{"formula": "(100) ordered MgS0.5Se0.5 surface", "sg": "Pmmn", "case": "film 9.4 angstroms in thickness", "xc": "HSE06@PBE", "E_vac − E_CBM [eV]": 3.47}
{"formula": "hafnium triselenide (HfSe3)", "sg": "P21/m", "case": "niobium atom occupying a selenium lattice site (site 1 of 3), substitution level 1/24", "xc": "OFR2", "remark": "doubtful: it includes the strain energy of another functional's geometry", "substitution energy [eV]": -0.34}
{"formula": "PtCu2Al", "sg": "I-4m2", "case": "neutral platinum vacancy, 32 atoms/cell", "xc": "r²SCAN", "average outward displacement of the defect's nearest neighbors [angstrom]": -0.051, "largest displacement of a host atom [angstrom]": 0.140}
{"formula": "Nb2MoCo", "sg": "Fm-3m", "xc": "GGA-PBEsol", "net magnetic moment μ [μB/atom]": 0.27}